First-principles data

With rev-vdW-DF2, we obtain for Rh(cyclo[CCHCHCHCH])(CO)2 adsorbed on Rh(111) (remark: a ligand is bound by another atom than usual) a shortest bond from adsorbate Rh to surface Rh of 2.59 Å, a shortest bond from adsorbate C to surface Rh of 1.95 Å, a longest Rh-C bond length within the adsorbate of 2.01 Å, a longest C-C bond length within the adsorbate of 1.49 Å, a Rh-O bond length within the adsorbate of 2.29 Å and a longest C-O bond length within the adsorbate of 1.23 Å.